Calculated properties

crystal & symmetry & theory & result \\
\hline
Ag4 Mg1 Sn1 & No. 12 & r2SCAN meta-GGA & ε$_{2}$ at 0.5 eV excluding the intraband (Drude) term 61; ε$_{2}$ at 0.75 eV excluding the intraband (Drude) term 52; ε$_{2}$ at 1 eV excluding the intraband (Drude) term 52; ε$_{2}$ at 1.25 eV excluding the intraband (Drude) term 41; ε$_{2}$ at 1.5 eV excluding the intraband (Drude) term 34; ε$_{2}$ at 2 eV excluding the intraband (Drude) term 16 \\
Ba1 Ge2 Pd1 & No. 59 & r2SCAN meta-GGA & ε$_{2}$ at 0.5 eV excluding the intraband (Drude) term 19; ε$_{2}$ at 0.75 eV excluding the intraband (Drude) term 13; ε$_{2}$ at 1 eV excluding the intraband (Drude) term 10; ε$_{2}$ at 1.25 eV excluding the intraband (Drude) term 9.8; ε$_{2}$ at 1.5 eV excluding the intraband (Drude) term 13; ε$_{2}$ at 2 eV excluding the intraband (Drude) term 12 \\
Au3 Ga2 Rb1 & No. 62 & r2SCAN meta-GGA & ε$_{2}$ at 3 eV excluding the intraband (Drude) term 9.2; ε$_{2}$ at 5 eV excluding the intraband (Drude) term 4.4 \\
In4 Mo1 & No. 229 & r2SCAN meta-GGA & ε$_{2}$ at 3 eV excluding the intraband (Drude) term 17; ε$_{2}$ at 5 eV excluding the intraband (Drude) term 7.2 \\
orthorhombic BaNi$_{2}$P$_{4}$ & - & r2SCAN meta-GGA & ε$_{2}$ at 3 eV excluding the intraband (Drude) term 9.8; ε$_{2}$ at 5 eV excluding the intraband (Drude) term 6.7 \\
Ge1 Ir2 Si1 Sr1 & No. 107 & r2SCAN meta-GGA & ε$_{2}$ at 3 eV excluding the intraband (Drude) term 12; ε$_{2}$ at 5 eV excluding the intraband (Drude) term 7.4 \\
Ba2 Ca1 Pt1 Sr1 & No. 123 & r2SCAN meta-GGA & ε$_{2}$ at 3 eV excluding the intraband (Drude) term 5.3; ε$_{2}$ at 5 eV excluding the intraband (Drude) term 2.3 \\
LaRh2Bi & Pnma & r2SCAN meta-GGA & ε$_{2}$ at 0.5 eV excluding the intraband (Drude) term 87; ε$_{2}$ at 0.75 eV excluding the intraband (Drude) term 56; ε$_{2}$ at 1 eV excluding the intraband (Drude) term 41; ε$_{2}$ at 1.25 eV excluding the intraband (Drude) term 33; ε$_{2}$ at 1.5 eV excluding the intraband (Drude) term 25; ε$_{2}$ at 2 eV excluding the intraband (Drude) term 14 \\
Sc1 Se2 Y1 & No. 160 & r2SCAN meta-GGA & ε$_{2}$ at 3 eV excluding the intraband (Drude) term 2.5; ε$_{2}$ at 5 eV excluding the intraband (Drude) term 7.2 \\
Co3 Fe1 N4 & No. 121 & r2SCAN meta-GGA & ε$_{2}$ at 0.5 eV excluding the intraband (Drude) term 130; ε$_{2}$ at 0.75 eV excluding the intraband (Drude) term 68; ε$_{2}$ at 1 eV excluding the intraband (Drude) term 53; ε$_{2}$ at 1.25 eV excluding the intraband (Drude) term 51; ε$_{2}$ at 1.5 eV excluding the intraband (Drude) term 36; ε$_{2}$ at 2 eV excluding the intraband (Drude) term 25 \\
Ga1 Mg2 Zn3 & No. 8 & r2SCAN meta-GGA & ε$_{2}$ at 3 eV excluding the intraband (Drude) term 13; ε$_{2}$ at 5 eV excluding the intraband (Drude) term 2.1 \\
Cu2 P2 Sr1 & No. 139 & r2SCAN meta-GGA & ε$_{2}$ at 3 eV excluding the intraband (Drude) term 14; ε$_{2}$ at 5 eV excluding the intraband (Drude) term 8.9 \\
Hf5 Mn1 Zn4 & No. 123 & r2SCAN meta-GGA & ε$_{2}$ at 0.5 eV excluding the intraband (Drude) term 39; ε$_{2}$ at 0.75 eV excluding the intraband (Drude) term 28; ε$_{2}$ at 1 eV excluding the intraband (Drude) term 28; ε$_{2}$ at 1.25 eV excluding the intraband (Drude) term 21; ε$_{2}$ at 1.5 eV excluding the intraband (Drude) term 22; ε$_{2}$ at 2 eV excluding the intraband (Drude) term 26 \\
Ti5Rh6Zn & Immm & r2SCAN meta-GGA & ε$_{2}$ at 3 eV excluding the intraband (Drude) term 24; ε$_{2}$ at 5 eV excluding the intraband (Drude) term 11 \\
Ba2Mg3In5 & P-4m2 & r2SCAN meta-GGA & ε$_{2}$ at 0.5 eV excluding the intraband (Drude) term 46; ε$_{2}$ at 0.75 eV excluding the intraband (Drude) term 29; ε$_{2}$ at 1 eV excluding the intraband (Drude) term 25; ε$_{2}$ at 1.25 eV excluding the intraband (Drude) term 23; ε$_{2}$ at 1.5 eV excluding the intraband (Drude) term 28; ε$_{2}$ at 2 eV excluding the intraband (Drude) term 21 \\
Y6Ni2Bi & Immm & r2SCAN meta-GGA & ε$_{2}$ at 3 eV excluding the intraband (Drude) term 12; ε$_{2}$ at 5 eV excluding the intraband (Drude) term 5.9 \\
Y2TaRu3 & Cmmm & r2SCAN meta-GGA & ε$_{2}$ at 3 eV excluding the intraband (Drude) term 18; ε$_{2}$ at 5 eV excluding the intraband (Drude) term 12 \\
Ca2Rh4Sn3Sb & P-4m2 & r2SCAN meta-GGA & ε$_{2}$ at 3 eV excluding the intraband (Drude) term 8.0; ε$_{2}$ at 5 eV excluding the intraband (Drude) term 6.3 \\
Au6 Pd1 Zn1 & No. 139 & r2SCAN meta-GGA & ε$_{2}$ at 3 eV excluding the intraband (Drude) term 8.5; ε$_{2}$ at 5 eV excluding the intraband (Drude) term 5.2 \\
C1 Hf1 In1 Ti1 & No. 164 & r2SCAN meta-GGA & ε$_{2}$ at 3 eV excluding the intraband (Drude) term 13; ε$_{2}$ at 5 eV excluding the intraband (Drude) term 11 \\
Cr1 Ir2 Ta1 & No. 139 & r2SCAN meta-GGA & ε$_{2}$ at 3 eV excluding the intraband (Drude) term 25; ε$_{2}$ at 5 eV excluding the intraband (Drude) term 14 \\
BaPt3In4 & R-3m & r2SCAN meta-GGA & ε$_{2}$ at 0.5 eV excluding the intraband (Drude) term 73; ε$_{2}$ at 0.75 eV excluding the intraband (Drude) term 39; ε$_{2}$ at 1 eV excluding the intraband (Drude) term 26; ε$_{2}$ at 1.25 eV excluding the intraband (Drude) term 26; ε$_{2}$ at 1.5 eV excluding the intraband (Drude) term 31; ε$_{2}$ at 2 eV excluding the intraband (Drude) term 17 \\
Au1 Rh2 Zn3 & No. 65 & r2SCAN meta-GGA & ε$_{2}$ at 3 eV excluding the intraband (Drude) term 11; ε$_{2}$ at 5 eV excluding the intraband (Drude) term 7.4 \\
Ca2 Si3 Zn5 & No. 99 & r2SCAN meta-GGA & ε$_{2}$ at 0.5 eV excluding the intraband (Drude) term 11; ε$_{2}$ at 0.75 eV excluding the intraband (Drude) term 10; ε$_{2}$ at 1 eV excluding the intraband (Drude) term 20; ε$_{2}$ at 1.25 eV excluding the intraband (Drude) term 19; ε$_{2}$ at 1.5 eV excluding the intraband (Drude) term 17; ε$_{2}$ at 2 eV excluding the intraband (Drude) term 18 \\